Simulation summary

| Compound | Symmetry | System | Method | Result |
|---|---|---|---|---|
| La2SbTe3 | P4/nmm | P on the Te site (site 1 of 3), 16.7% P | PBEsol | density of electronic states g(E) within roughly 0.4 eV on either side of the Fermi level 0.229 states/eV per atom |
| GaTaO4 | C2/m | (100) surface, 12.0 Å film | r2SCAN | CBM depth below vacuum 2.70 eV |
| Al4NP3 | R3m | - | BEEF-vdW | effective mass of electrons 0.21 m_0 |
| tungsten vanadium sulfide (WVS4) | Cm | sheet, 1 layer | mBEEF | density of electronic states g(E) within roughly 0.2 eV on either side of the Fermi level 0.441 states/eV per atom |
| Ta14WMo | P4/mmm | - | HISS | density of electronic states g(E) within roughly 0.4 eV on either side of the Fermi level 0.942 states/eV per atom |
| In3B2PAs4 | Imm2 | (010) face, 7.6 Å film | r2SCAN | avg. NN distance r_NN 2.294 Å; extent of the slab's atomic coordinates along the surface normal 6.707 Å; minimum distance between any two atoms 2.037 Å |
| Sn2Si4CGe5 | R3 | Sb on the Sn site (next to 4 Ge), 25% Sb | HSE06 | density of electronic states g(E) within roughly 0.4 eV on either side of the Fermi level 0.213 states/eV per atom |
| cesium lithium iron sulfide (CsLiFeS2) | Cmme | Br on the S site, 1 in 12 | r²SCAN+rVV10 | ΔE_sub 0.60 eV |
| Ag-Au-Sn compound Ag2Au6Sn | Imm2 | - | SevenNet-l3i5 (machine-learned potential) | VRH shear modulus G 5.61 GPa; VRH-averaged elastic modulus E 16.54 GPa; frequency of the highest optical mode at Γ in the computed cell 122.0 cm^-1; ΔE_mix vs. I4/mmm Au8Sn and I4/mmm Ag8Sn -16.22 meV per atom; Poisson's ratio (Hill) 0.473; isotropic aggregate V_P 2.726 km/s |
| MoMnGaN | P-3m1 | neutral Mo-on-Mn antisite, 32-atom cell | r2SCAN | density of electronic states g(E) within roughly 0.4 eV on either side of the Fermi level 0.584 states/eV per atom; spin polarization near E_F -23.63 %; total magnetization of the cell 16.5 μ_B; largest single-site spin moment (m_max) 2.748 μ_B |
| ordered In1.5Al0.5NP | Cm | - | TM | density of electronic states g(E) within roughly 0.4 eV on either side of the Fermi level 0.070 states/eV per atom |
| Ba-Pb-Bi compound Ba4Pb2Bi5 | P2/m | - | PBEsol | formation energy per atom -0.67 eV per atom |